Crystal	Space group	System	Functional	Remark	Result
wurtzite gallium nitride	P63mc	vacant N site (Va_N), most stable configuration of each charge state	DD-r2SCAN	not checked against measurements	V_rel (q = +1, EF = VBM) -1.0 Å³; charge-state +1 relaxation volume, Fermi level pinned to the conduction band edge 5.1 Å³; ∂E^f/∂ε_biax, (001) plane, tensile ε > 0, q = +1, EF = VBM -4 meV/%; slope of defect formation energy vs. tensile strain, uniaxial stress along [100], charge +1, Fermi level at the valence band edge -1 meV/%
m-hafnia	-	Pb on the Hf site (Pb_Hf), most stable configuration of each charge state	DD-r2SCAN	not checked against measurements	Ω_rel at q = 0 3.8 Å³; formation energy sensitivity to equibiaxial tensile strain in the (001) plane for the defect with charge 0, ∂E_form/∂ε -58 meV/%; strain derivative of the defect formation energy under uniaxial tension along [100], charge state 0 -19 meV/%
zinc telluride	F-43m	H interstitial (H_i), minimum-energy geometry along the jump path	DFT-r2SCAN	a rival form or path lies close; not checked against measurements	V_rel (q = +1, EF = VBM) 18.1 Å³; charge-state +1 relaxation volume, Fermi level pinned to the conduction band edge 34.3 Å³
θ-aluminum oxide	C2/m	vacant O site (Va_O), most stable configuration of each charge state	DFT-HSE06	not checked against measurements	V_rel (q = -1, EF = VBM) 1.1 Å³; charge-state -1 relaxation volume, Fermi level pinned to the conduction band edge -6.2 Å³
4H-silicon carbide	-	Sn–vacancy complex (Sn_Si–Va_Si), minimum-energy geometry along the jump path	DFT-PBEsol	a rival form or path lies close; not checked against measurements	Ω_rel at q = 0 -1.4 Å³
silicon-I	-	substitutional Rh (Rh_Si), most stable configuration of each charge state	DFT-HSE06	-	Ω_rel at q = 0 -4.0 Å³; minimum dE_f/dε over defect orientations for biaxial tensile strain in the (001) plane, charge state 0 -12 meV/%; biaxial strain coefficient of the defect formation energy ((001) plane, tensile positive), highest value over all orientations, charge state 0 52 meV/%; strain derivative of the defect formation energy for uniaxial stress along [110] (tensile strain positive), charge state 0, minimum over defect orientations -53 meV/%; highest slope of formation energy vs. tensile strain among defect orientations, uniaxial stress along [110], charge 0 42 meV/%
alpha-quartz silica	P3221	Pt interstitial (Pt_i), most stable configuration of each charge state	DFT-r2SCAN	not checked against measurements	V_rel (q = +2, EF = VBM) 13.0 Å³; charge-state +2 relaxation volume, Fermi level pinned to the conduction band edge 42.8 Å³; ∂E^f/∂ε_biax, (001) plane, tensile ε > 0, q = +2, EF = VBM -71 meV/%; rate of change of the formation energy with uniaxial-stress tensile strain along [100], q = +2, Fermi energy at the valence band edge, lowest value over orientations -65 meV/%; maximum strain derivative of the defect formation energy over orientations, uniaxial tension along [100], charge state +2, Fermi level at the VBM -8 meV/%
TiSi2	Cmcm	Si on Ti's site	DFT-r2SCAN	-	relaxation volume in a 216-site supercell 5.8 Å³; nearest defect atom–Si distance 2.39 Å; distance of the Si defect atom from the centre of its site 0.43 Å; QTAIM charge of the Si defect atom 0.07 e